Computed values

When TiRhZn (space group Cmcm, #63) is calculated with r²SCAN, the volume per atom is 14.8 A^3/atom. We ran r²SCAN+rVV10 on Sr₂Pd₃AgBi₄ (space group P-4m2, #115) and found that its volume per atom is 25.7 A^3/atom. We ran r²SCAN+rVV10 on C₁₄H₁₄Br₄Hg₂S₂ (space group C2/c, #15) and found that its volume per atom is 13.3 A^3/atom. We ran r²SCAN on Ta₂Mn₃Ir (space group R-3m, #166) and found that its volume per atom is 14.8 A^3/atom.